- TS2 for cleavage of the Si–Ge bond of the SiGe model cluster SiH₂(GeH₃)-GeH₃ by HF in water, 2 further explicit waters, etchant at 1 mol/L, associative path; at this point: Si-Ge breaks and H transfer: B3LYP-D4/C-PCM Si-Ge distance (bond to the leaving group) 2.834 Å, magnitude of the imaginary frequency 115 cm-1
- Ni(CO)4 adsorbed on Si-terminated NiSi2(111) precovered with 2.6 N(CH3)2 per nm², 1.15 nm² cell: rev-vdW-DF2 (remark: an adsorbed state may be short-lived) Ni-C bond length within the adsorbate 1.81 Å, C-O bond length within the adsorbate 1.15 Å
- clean rutile SnO₂(110) slab, ordered monolayer of the carboxylic acid C13H10O2 (R-COOH → RCOO* + H*, R = biphenyl-4-yl, H* on a surface anion): BEEF-vdW on rev-vdW-DF2 geometries (remark: not checked against measurements; sensitive to the slab's thickness; a small difference, which magnifies errors; at one density or more, not every molecule is bonded to the surface; at one density or more, protons moved, so the layer isn't quite the equation's product) reaction energy per added molecule (on going from 3.11 to 4.66 per nm², negative if favourable) -1.4 eV
- alpha-Al2O3 (R-3c), Sc on Al's site, in its lowest form at each charge: r2SCAN (remark: not checked against measurements) relaxation volume (charge -1, Fermi level at the valence band top) 10.5 Å³, relaxation volume (charge -1, Fermi level at the conduction band bottom) 2.6 Å³
- monoclinic hafnia, defect pair of carbon at the oxygen position and yttrium at the hafnium position (C_O–Y_Hf), charge 0, spin 1/2, on the O site with 3 Hf at a mean 2.08 Å, about C1 symmetry, nucleus: C with 1 O at 1.47 Å, 2 Hf at 2.14 to 2.23 Å and 1 Y at 2.83 Å, part of the defect and with the most spin: HSE06 isotropic ¹³C hyperfine coupling a 78.8 MHz, axial ¹³C hyperfine coupling b (A∥ = a + 2b) 64.7 MHz, net spin on the atom (in its Voronoi cell) 0.723 electrons, net s spin on the atom (in its PAW sphere) 0.023 electrons, net p spin on the atom (in its PAW sphere) 0.348 electrons
- dissociation of adsorbed SiHI into adsorbed SiI and H on Si/Ti-terminated C54 TiSi₂(131) (a < b < c setting): harmonic transition-state theory on RPBE//rev-vdW-DF2 log10 of the forward rate constant in s⁻¹ (200 °C) 9.8, log10 of the forward rate constant in s⁻¹ (300 °C) 10.4, log10 of the forward rate constant in s⁻¹ (400 °C) 10.8, log10 of the backward rate constant in s⁻¹ (300 °C, per site at unit coverages) 9.9
- layered hexagonal phase of AlN containing magnesium at 8.33% and hafnium at 8.33% of the cation sites, constrained to stay flat, in-plane cell vectors of the wurtzite phase's (0001) plane scaled by -2% biaxial strain, one special quasi-random Al₄₀Mg₄Hf₄N₄₈ cell: r2SCAN+rVV10 (remark: the same calculation in HSE06 missed its lab check) calculated band gap (counting any defect levels) 2.4 eV
- gas-phase dissociative ionization e⁻ + SnCl3(hfac) → SnCl3⁺ + hfac + 2 e⁻, hfac: hexafluoroacetylacetonato: PBE0-D3(BJ)//ωB97X-D3(BJ) (remark: not checked against measurements) thermochemical threshold energy at 0 K 11.61 eV
- the reaction Co(Me-amd)* → Co* + Me-amd* on Co/Si-terminated CoSi2(110), Me-amd: N,N'-dimethylacetamidinate: r2SCAN+rVV10//rev-vdW-DF2 (remark: this method puts whole depositions too far uphill) reaction energy (each species adsorbed separately) -0.48 eV
- reaction H2* + I* → HI* + H* on Al-terminated Al3Ta(110) precovered with 6.5 I per nm², A = 1.4 nm²: optB88-vdW//rev-vdW-DF2 (remark: the same calculation in rev-vdW-DF2 missed its lab check on clean surfaces' barriers; the layer rearranges into a higher form than its reference, and a lower one may exist; an adsorbed state may be short-lived; the layer has a lower arrangement that the search missed; only an estimate, as no saddle converged) activation barrier from the separately adsorbed reactants 1.15 eV
- the aqueous oxidation of the Ge-H bond of Ge(SiH3)(OH)2-H (a cluster model of SiGe) by H2O2, 3 further explicit waters, etchant at 1 mol/L, an alternative to the lowest path found, one-step oxidation: ωB97M-V/SMD//B3LYP-D4 (remark: this method missed its lab check; probably too high, as this functional overestimates saddles with a long O-O bond; ωB97M-V's barriers for Ge and SiGe are far above those from measured etch rates) Gibbs energy barrier at 25 °C (largest rise from the reactants or any minimum reached first) 162.2 kJ/mol
- SnCl₄ + SiF₄ → SnCl₃F + SiClF₃ (gas-phase ligand exchange): transition-state theory with Eckart tunneling on ωB97M-V//ωB97X-D3(BJ) (remark: not checked against measurements) log10 of the reaction probability per collision (100 °C, high-pressure limit) -21.7, log10 of the reaction probability per collision (200 °C, high-pressure limit) -18.1, log10 of the reaction probability per collision (300 °C, high-pressure limit) -15.7, log10 of the reaction probability per collision (400 °C, high-pressure limit) -14.0
- gaseous NbF3Cl2, name: dichlorotrifluoroniobium: binary-encounter-Bethe (BEB) theory on G0W0 levels//ωB97X-D3(BJ) (remark: not checked against measurements) total electron-impact ionization cross section at 15 eV 0.659 Å², total electron-impact ionization cross section at 20 eV 3.39 Å², total electron-impact ionization cross section at 30 eV 7.74 Å², total electron-impact ionization cross section at 50 eV 11.8 Å², total electron-impact ionization cross section at 70 eV 13.2 Å², total electron-impact ionization cross section at 100 eV 13.4 Å²
- gaseous Co(OMe)2, name: dimethoxocobalt: G0W0@ωB97X-D3(BJ)//ωB97X-D3(BJ) (remark: not checked against measurements) binding energy of occupied level 1 (counted from the highest, with levels of like energy grouped) 9.2 eV, binding energy of occupied level 2 (counted from the highest, with levels of like energy grouped) 9.6 eV, binding energy of occupied level 3 (counted from the highest, with levels of like energy grouped) 9.8 eV, binding energy of occupied level 4 (counted from the highest, with levels of like energy grouped) 10.1 eV, binding energy of occupied level 5 (counted from the highest, with levels of like energy grouped) 10.7 eV, binding energy of occupied level 6 (counted from the highest, with levels of like energy grouped) 10.7 eV
- Mo3Al (Pm-3n), Ge migration by the vacancy mechanism, starting from Ge on Mo's site and a vacancy of Mo, whose lowest pair has Ge moved to Al's site, rich limits set by the pure elements or spontaneous vacancies, ignoring other compounds: optB86b-vdW on r2SCAN geometries (remark: the same calculation in r2SCAN missed its lab check; an upper bound; diffusion in real samples may be far faster) activation energy of diffusion with equilibrium vacancies (Mo-rich) 4.84 eV, activation energy of diffusion with equilibrium vacancies (Al-rich) 4.54 eV
- the reaction Sc(acac)3* → Sc(acac)2* + acac* on Al/Sc-terminated Al3Sc(111) precovered with 10.3 Sc per nm², 2.03 nm² cell, acac: acetylacetonate: r2SCAN+rVV10//rev-vdW-DF2 (remark: the same calculation in rev-vdW-DF2 missed its lab check on clean surfaces' barriers; the surface itself rearranges; may include the slab's own magnetism; it may split as it lands; the saddle has no imaginary mode on a rigid slab) activation barrier from the adsorbed reactant 0.49 eV
- diamond (carbon), defect pair of a substitutional aluminum atom and a substitutional magnesium atom (Al_C–Mg_C), charge +1, spin 1, about C3v symmetry, nucleus: C with 3 C at 1.49 to 1.51 Å and 1 Mg at 1.99 Å, with the most spin, mean of 3 alike: r2SCAN on HSE06 geometries (remark: in a test radical the isotropic part was over 25% off the all-electron value) isotropic ¹³C hyperfine coupling a 58.5 MHz, axial ¹³C hyperfine coupling b (A∥ = a + 2b) 25.0 MHz
- Ta₇₂Ti₁₈N₁₀ with an amorphous structure, static configuration from a melt quench: r2SCAN + Kubo-Greenwood on PBEsol geometries (remark: this method missed its lab check on glasses; a learned potential made the glass) residual resistivity 154 μΩ cm
- bare Ge(100), with buckled dimers (p(2×2)), reaction Ti(NMe2)3* → Ti(NMe2)2* + NMe2* (further dissociation; following Ti(NMe2)4 → Ti(NMe2)3* + NMe2*; the grafted Ti is bonded to one Ge of the surface), surface supercell of 1.28 nm²: r2SCAN+rVV10 (remark: the reference surface isn't in its lowest form) length of the new N-Ge bond in the product 1.97 Å
- amorphous Ga-Zn oxide (Ga:Zn = 1:1), H atom (neighbours Ga at 1.56 Å (which has 3 O); nearest O at 2.40 and 2.72 Å) at an O vacancy with one H 3.2 Å away (charge 0; as H on metal; the missing O was bonded to 2 Ga and 1 Zn; the metals nearest to the vacant site are Ga at 1.6 Å, Zn at 1.7 Å, Zn at 2.6 Å, Ga at 3.1 Å and Ga at 3.2 Å): r2SCAN (remark: not checked against measurements; a learned potential made the glass; this form is never the stable one in HSE06) isotropic ¹H hyperfine coupling 57 MHz, principal ¹H hyperfine value (smallest in size) 54.6 MHz, principal ¹H hyperfine value (middle in size) 55.2 MHz, principal ¹H hyperfine value (largest in size) 61.4 MHz
- clean InN(0001)-2×2 with In adatoms, reaction Si2H6(g) → SiH3* + SiH3* (dissociative adsorption; SiH3 goes to the In adatom and SiH3 to the In rest atom) at an adatom and the nearest rest atom (bare In and bare In), 1.30 nm² cell: HSE06-D3(BJ)//r2SCAN+rVV10 (remark: r2SCAN+rVV10 missed its lab check on barriers; a lower path may exist; its electronic state is in doubt) transition-state energy (relative to the separated reactants) 0.28 eV, reverse barrier 1.45 eV
- amorphous In-Ga-Zn-O (In:Ga:Zn = 4:1:1), Ga atom (neighbours O at 1.87, 1.90, 1.92 and 2.01 Å; H at 1.78 Å; nearest metal Ga at 3.13 Å; 1.78 Å from the defect) at an O vacancy with one H 4.2 Å away (charge -1; as H on metal; the missing O was bonded to 1 In and 2 Ga; the metals nearest to the vacant site are Zn at 1.7 Å, In at 1.8 Å, In at 2.3 Å, In at 2.4 Å and Ga at 3.5 Å): r2SCAN (remark: not checked against measurements; a learned potential made the glass; metals trap two of the electrons, and in HSE06 such forms are almost never as stable as charge +1; without the cell's charged background, about 0.2 eV higher per unit of positive charge; with the core hole its sign may differ) initial-state Ga 1s binding-energy shift (relative to its element's mean in the defect-free film) 0.07 eV, initial-state Ga 1s binding-energy shift (relative to the same atom without the defect) 0.22 eV
- bare Cu(111), Cl atom (bonded to Ta) of intact adsorbed TaCl5, coverage 1.14 per nm²: PBEsol ΔSCF on r2SCAN+rVV10 geometries (remark: not checked against measurements; a charge-transfer final state, so the main line may lie higher) core-level Cl 2p3/2 binding-energy shift (relative to Cl bonded to Ta in gaseous TaCl5, a mean over 5 such atoms, after adding the adsorbate-free surface's work function) -2.97 eV
- conversion of adsorbed Ru(acac)2(CO)₂ into adsorbed Ru(acac)2(CO) plus adsorbed CO on Ru(10-15) covered beforehand with 5.9 Si per nm², 1.69 nm² cell, acac: acetylacetonate: harmonic transition-state theory on r2SCAN+rVV10//rev-vdW-DF2 (remark: the same calculation in rev-vdW-DF2 missed its lab check on clean surfaces' barriers; may be too fast, as any rise to the separated fragments isn't counted) log10 of the forward rate constant in s⁻¹ (200 °C) 12.5, log10 of the forward rate constant in s⁻¹ (300 °C) 12.5, log10 of the forward rate constant in s⁻¹ (400 °C) 12.5, log10 of the reaction probability per collision from the gas (300 °C) 0.0